First-principles data

Crystal  Symmetry  Method  Wavelength (dip in reflectance) [nm]  Reflectance (dip in reflectance) [%]
La2Ir2Ga  Immm, No. 71  DFT (r2SCAN)  540  44
Mn2Pt8P  P4/mmm, No. 123  DFT (r2SCAN)  540  58